Q: What does HSE06 give for the (001) facet of orthorhombic InBr2 [Pnna, #52] (10.3 Å thick film)?
A: The surface energy is 0.02 J/m².

Task: estimate the HISS result for the (11-20) surface of InNiO3 [R3c] (10.4 Å film) (remark: doubtful: it includes the strain energy of another functional's geometry).
Answer: surface energy 1.00 J/m²